crystal; symmetry; case; theory; remark; result
Ni3Si (trinickel silicide); Pm-3m; iridium substituting for nickel; optB86b-vdW on r²SCAN geometries; not checked against measurements; defect formation energy of dissolved Ir, chemical potentials fixed by bulk Ir and bulk Ni 0.44 eV
bare Ta(110); -; "surface Ta atom (bonded to 10 Ta, and to Ge of the adsorbate; 0.1 Å above the adsorbate-free surface's top heavy atom) beside reacted GeH4 (split into GeH (on Ta) and 3 × H (on Ta)), coverage 0.81 per nm²"; PBEsol ΔSCF on r²SCAN+rVV10 geometries; "its lab check passed, but had no case like this; other products may be lower"; "binding energy of the Ta 4f7/2 photoemission line (zero at the Fermi level, calibrated using one measured line) 22.04 eV; binding energy offset of the tantalum 4f7/2 photoemission peak from the substrate's own peak 0.48 eV"
clean (111) surface of iridium; -; band of the Ir-H stretch of IrH bonded to 9 Ir and Si (one mode per cell) at the reacting site after the step SiH2Cl* → SiH2* + Cl* (earlier: SiH2Cl2 dissociates at its bond to Cl), computational cell 1.0 nm² in area; rev-vdW-DF2; "not checked against measurements; one H had left the Si atom beforehand, which the equation doesn't show; the product may have lower forms"; IR intensity per cell with the field normal to the surface 0.7 km/mol
product complex of the gas-phase silylation W((CH3)3CN)2(N(CH3)2)2 + SiH4 → W((CH3)3CN)2(N(CH3)2)(SiH3) + HN(CH3)2; -; S = 0; ωB97X-D3(BJ); -; "entropy change from the isolated reactants at 298 K and 1 bar -169.6 J/(mol K); Σq_Hirshfeld (atoms of reactant 1) 0.06 e"
monoclinic gallia; -; interstitial nickel, defect conc. 1E20/cm3, q = +2, 2 unpaired e⁻, directional avg., excl. free-carrier scattering; HSE06 (partly with r²SCAN force constants) + T-matrix and Boltzmann transport; "the same calculation in r2SCAN missed its lab check on dopants that give free carriers; the defect's scattering is probably a little low; leaves out scattering by the defect's spin or reorientation"; phonon thermal conductivity at room temperature including only the defect's force-constant perturbation and not its mass 12.5 W/mK
OH/H-terminated AlN(10-10) (one OH on each surface Al, one H on each surface N); -; band of the antisymmetric Al-N stretch of NH bonded to three Al (one mode per cell) at the reacting site before the step O-H* + HfCl4 → O-HfCl3* + HCl, computational cell 0.9 nm² in area; rev-vdW-DF2; less sure, as it couples to atoms that were held; harmonic normal-mode frequency 651 1/cm
hydrolysis of SiH(GeH3)2–GeH3 (a cluster mimicking SiGe) at the Si–Ge bond promoted by H3PO4(aq); -; microsolvated by 3 additional H2O, c(etchant) = 1 mol/L, direct path without an adduct; ωB97M-V/C-PCM//B3LYP-D4; "this method missed its lab check; the change with temperature is unreliable; ωB97M-V's barriers for Ge and SiGe are far above those from measured etch rates"; "log10(k_Eyring/s⁻¹) per bond at 80 °C with 1 mol/L etchant -9.4; log10(k_Eyring/s⁻¹) per bond at 160 °C with 1 mol/L etchant -7.1"
zinc-blende gallium(III) phosphide; -; oxygen–hydrogen defect pair (O_P–H_i), charge 0, atom: O with 3 Ga at 1.98 to 1.99 Å, part of the defect; r²SCAN; -; ground-state q_Bader(O) -1.16 e